Calculated properties

Formula, Space group, Case, Functional, Remark, Result
InCu7O4 (indium copper oxide), C2/m, -, DFT-PBE, -, d_min(O–first shell) 1.854 Å; maximum first-shell bond length around oxygen 1.889 Å
Ba2ScNbO6, Pmm2, "+2.4% biaxial strain in the (010) plane, other dimensions held", DFT-PBEsol, doubtful, d_min(O–first shell) 1.854 Å